DFT results

Q: What does r2SCAN give for the (010) surface plane of CoNiAl$_{2}$ (Pmc2$_{1}$) (14.8 Å film)?
A: The electronic density of states near the Fermi level (within about 0.2 eV) is 0.524 states/eV per atom.

Q: What does PBE give for the (001) surface plane of γ′-Cu$_{3}$Al (9.1 Å film)?
A: The electronic density of states near the Fermi level (within about 0.2 eV) is 0.334 states/eV per atom.

Q: What does r2SCAN give for the (100) surface plane of orthorhombic RuB$_{2}$ (4.3 Å film) (remark: doubtful)?
A: The electronic density of states near the Fermi level (within about 0.2 eV) is 0.388 states/eV per atom.

Q: What does r2SCAN give for the (11-20) surface plane of TaNbC$_{2}$ (P-6m2) (5.5 Å film)?
A: The electronic density of states near the Fermi level (within about 0.2 eV) is 0.234 states/eV per atom.

Task: estimate the PBEsol result for MoRu (P-6m2).
Answer: electronic density of states near the Fermi level (within about 0.2 eV) 0.939 states/eV per atom and mean Fermi velocity ⟨v$_{F}$⟩ 4.819 10⁵ m/s

Q: What does PBE give for the (11-20) surface plane of TiS (P-6m2) (6.4 Å film)?
A: The electronic density of states near the Fermi level (within about 0.2 eV) is 0.860 states/eV per atom.

Q: What does PBEsol give for the (100) surface plane of tetragonal YC$_{2}$ (3.6 Å film) (remark: doubtful)?
A: The electronic density of states near the Fermi level (within about 0.2 eV) is 0.325 states/eV per atom.

Q: What does PBE give for the (001) surface plane of orthorhombic NiGe (Pnma) (11.5 Å film)?
A: The electronic density of states near the Fermi level (within about 0.2 eV) is 0.455 states/eV per atom.

Q: What does r2SCAN give for the (001) surface of MoGeSi (Cmcm) (4.6 Å film)?
A: The electronic density of states near the Fermi level (within about 0.2 eV) is 0.669 states/eV per atom.

Task: estimate the LDA result for the (101) surface plane of C16 Zr$_{2}$Fe (4.2 Å film).
Answer: electronic density of states near the Fermi level (within about 0.2 eV) 1.335 states/eV per atom

Task: estimate the rev-vdW-DF2 result for the (11-20) surface plane of hcp Ag (7.3 Å film) (remark: doubtful).
Answer: electronic density of states near the Fermi level (within about 0.2 eV) 0.252 states/eV per atom

Q: What does PBE give for the (001) surface plane of Fe$_{4}$Co (I4/mmm) (7.1 Å film)?
A: The electronic density of states near the Fermi level (within about 0.2 eV) is 1.203 states/eV per atom, the spin polarization ratio near the Fermi energy is -74.62 % and the largest single-site spin moment (m$_{max}$) is 2.907 Bohr magnetons.

Q: What does PBEsol give for the (010) surface plane of VPtNi (Imm2) (5.5 Å film)?
A: The electronic density of states near the Fermi level (within about 0.2 eV) is 1.700 states/eV per atom.

Task: estimate the PBE+D3(BJ) result for a sheet of Nb2S3Te (Pmn21) (1 layer).
Answer: electronic density of states near the Fermi level (within about 0.2 eV) 0.791 states/eV per atom

Q: What does PBEsol give for CoMn (R-3m) (remark: doubtful)?
A: The electronic density of states near the Fermi level (within about 0.2 eV) is 1.672 states/eV per atom and the mean Fermi velocity ⟨v$_{F}$⟩ is 3.185 10⁵ m/s.

Task: estimate the LDA result for the (001) surface of GdSb (Fm-3m) (12.2 Å film) (remark: doubtful).
Answer: electronic density of states near the Fermi level (within about 0.2 eV) 0.198 states/eV per atom and spin polarization ratio near the Fermi energy -13.90 %